Hf2S2Se4Zr (C2/m), -3% biaxial strain in the (001) plane by r2SCAN+D3(BJ) → longest Hf bond length in the first coordination shell 2.661 Å, (001) out-of-plane strain 1.990 %
HfNi6Sc3Zr2 (C2/m), -1% biaxial strain in the (001) plane by r2SCAN → longest Hf bond length in the first coordination shell 2.725 Å, (001) out-of-plane strain 1.189 %